First-principles data

GaAl7N8 [Cm, #8], Ba_Al center, atomically ordered alloy, substitution at the 2a Wyckoff site, 4 neighbouring N atoms, average site–N distance 1.90 Å by HSE06 -> distance from the Ba atom to its nearest neighbour, N (charge -1) 2.39 Å, displacement of the Ba atom from the lattice site (charge -1) 0.13 Å